DFT results

DFT-HSE06 gives interstitial hydrogen near the interfaces of a HfO₂/SiO₂ bilayer dielectric on Si(110) (1.2 Å into the Si from interface 1, the upper (110) face of Si against SiO2, bonded to 1 O at charge +1, bonded to 1 Si at charge -1) (remark: one site in one model; a metastable level; its depth differs with its charge; this method missed its lab check) a trap energy ET − EV for the 0/-1 transition, referenced to the Si valence band of 0.77 eV, a trap level depth Ec − Et for the 0/-1 transition, relative to Ec of silicon of 0.35 eV, a (0/-1) charge transition level above the a-SiO₂ VBM of 4.31 eV, an EC − Et (0/-1, a-SiO₂) of 3.16 eV, a (0/-1) charge transition level above the a-HfO₂ VBM of 3.63 eV and an EC − Et (0/-1, a-HfO₂) of 1.92 eV.